Within r²SCAN, wurtzite-structure AlN with an overall cation-site Sc fraction of 50% and the dopants placed only in every other basal plane (unstressed, Al$_{24}$Sc$_{24}$N$_{48}$ simulation cell, collective (uniform) polarization switching through a layered hexagonal intermediate structure) (remark: the same calculation in r2SCAN+rVV10 missed its lab check; real films switch at far lower fields) is found to have an intrinsic coercive field from the path's steepest slope (forward) of 14.1 MV/cm and an intrinsic coercive field from the path's steepest slope (backward) of 14.6 MV/cm.
Within r²SCAN, polar orthorhombic (Pca21) HfO2 with W on 6.25% of the cation sites and compensating vacancies on 3.12% of the cation sites (stress-free, one quasi-random Hf29W2O64 cell, uniform polarization reversal with the polar and spacer layers swapping roles) (remark: the same calculation in r2SCAN+rVV10 missed its lab check; real films switch at far lower fields) is found to have an intrinsic coercive field from the path's steepest slope (forward) of 18.9 MV/cm and an intrinsic coercive field from the path's steepest slope (backward) of 13.9 MV/cm.
Within r²SCAN, polar orthorhombic (Pca21) HfO2 ((001) film at -1% biaxial strain, uniform polarization reversal through the tetragonal structure) (remark: the same calculation in r2SCAN+rVV10 missed its lab check; real films switch at far lower fields) is found to have an intrinsic coercive field from the path's steepest slope (forward) of 20.0 MV/cm and an intrinsic coercive field from the path's steepest slope (backward) of 19.7 MV/cm.
Within r²SCAN, calcium-doped HfO$_2$ in the polar Pca2_1 phase, Ca on 3.12% of cation sites with compensating V_O on 1.56% of O sites (biaxially strained (-1%) (111) film, single Hf$_{31}$CaO$_{63}$ SQS, coherent polarization reversal through the tetragonal structure) (remark: the same calculation in r2SCAN+rVV10 missed its lab check; real films switch at far lower fields) is found to have an intrinsic coercive field from the path's steepest slope (forward) of 14.5 MV/cm and an intrinsic coercive field from the path's steepest slope (backward) of 12.0 MV/cm.
polar orthorhombic (Pca21) ZrO2 with Gd on 12.5% of the cation sites and Nb on 12.5% of the cation sites (stress-free, one quasi-random Zr24Gd4Nb4O64 cell, uniform polarization reversal with the polar and spacer layers swapping roles) was studied in GGA-PBEsol (remark: the same calculation in r2SCAN+rVV10 missed its lab check; real films switch at far lower fields), where its intrinsic coercive field from the path's steepest slope (forward) equals 6.0 MV/cm and its intrinsic coercive field from the path's steepest slope (backward) equals 8.3 MV/cm.
AlN (wurtzite), Lu content 33.3% of cation sites ((0001) epitaxial film, biaxial strain of +1%, alloy modelled by one Al$_{32}$Lu$_{16}$N$_{48}$ SQS, spatially uniform P reversal passing through hexagonal BN-like layers) was studied in r²SCAN (remark: the same calculation in r2SCAN+rVV10 missed its lab check; real films switch at far lower fields), where its intrinsic coercive field from the path's steepest slope (forward) equals 24.2 MV/cm and its intrinsic coercive field from the path's steepest slope (backward) equals 24.2 MV/cm.
aluminum-doped Hf$_{0.5}$Zr$_{0.5}$O$_2$ in the polar Pca2_1 phase, Al on 6.25% of cation sites with compensating V_O on 1.56% of O sites (film orientation (001), biaxial strain -3%, one Hf$_{15}$Zr$_{15}$Al$_2$O$_{63}$ SQS, switching path: uniform, polar ↔ spacer layer swap) was studied in r²SCAN+rVV10 (remark: this method missed its lab check; real films switch at far lower fields), where its intrinsic coercive field from the path's steepest slope (forward) equals 9.8 MV/cm and its intrinsic coercive field from the path's steepest slope (backward) equals 6.0 MV/cm.
orthorhombic (oIII, Pca2_1) Hf$_{0.5}$Zr$_{0.5}$O$_2$ with 1.56% of its oxygen sites left vacant without charge compensation (biaxially strained (-2%) (001) film, single Hf$_{16}$Zr$_{16}$O$_{63}$ SQS, coherent polarization reversal through the tetragonal structure) was studied in GGA-PBEsol (remark: the same calculation in r2SCAN+rVV10 missed its lab check; real films switch at far lower fields), where its intrinsic coercive field from the path's steepest slope (forward) equals 14.2 MV/cm and its intrinsic coercive field from the path's steepest slope (backward) equals 14.4 MV/cm.
Within r²SCAN, wurtzite Al0.67Sc0.33N with B on 16.7% of the cation sites ((0001) film at -1% biaxial strain, one quasi-random Al24Sc16B8N48 cell, uniform polarization reversal through the layered hexagonal structure) (remark: the same calculation in r2SCAN+rVV10 missed its lab check; real films switch at far lower fields) is found to have an intrinsic coercive field from the path's steepest slope (forward) of 37.2 MV/cm and an intrinsic coercive field from the path's steepest slope (backward) of 25.0 MV/cm.
polar orthorhombic (Pca21) Hf$_{0.5}$Zr$_{0.5}$O$_2$ with Ce on 12.5% of the cation sites (zero stress, single Hf$_{14}$Zr$_{14}$Ce$_4$O$_{64}$ SQS, homogeneous polarization switching via the tetragonal phase) was studied in r²SCAN+rVV10 (remark: this method missed its lab check; real films switch at far lower fields), where its intrinsic coercive field from the path's steepest slope (forward) equals 10.6 MV/cm and its intrinsic coercive field from the path's steepest slope (backward) equals 10.0 MV/cm.
Within GGA-PBEsol, polar orthorhombic (Pca21) HfO$_2$ with Ce on 6.25% of the cation sites (zero stress, single Hf$_{30}$Ce$_2$O$_{64}$ SQS, homogeneous polarization switching via the tetragonal phase) (remark: the same calculation in r2SCAN+rVV10 missed its lab check; real films switch at far lower fields) is found to have an intrinsic coercive field from the path's steepest slope (forward) of 15.8 MV/cm and an intrinsic coercive field from the path's steepest slope (backward) of 15.4 MV/cm.
Within r²SCAN, strontium-doped HfO$_2$ in the polar Pca2_1 phase, Sr on 3.12% of cation sites with compensating V_O on 1.56% of O sites (film orientation (001), biaxial strain -1%, one Hf$_{31}$SrO$_{63}$ SQS, switching path: uniform, polar ↔ spacer layer swap) (remark: the same calculation in r2SCAN+rVV10 missed its lab check; real films switch at far lower fields) is found to have an intrinsic coercive field from the path's steepest slope (forward) of 15.7 MV/cm and an intrinsic coercive field from the path's steepest slope (backward) of 14.3 MV/cm.